DFT results

Crystal, Symmetry, Method, Cell length a [Å], b [Å], Unit-cell edge length c [Å], Mass per unit volume [g/cc], ⟨dNN⟩ [Å], β (conventional cell) [degrees]
Cd3 Hg1 Te4, Pm, PBE, 7.680, 4.688, 8.096, 5.971, 2.867, 90.01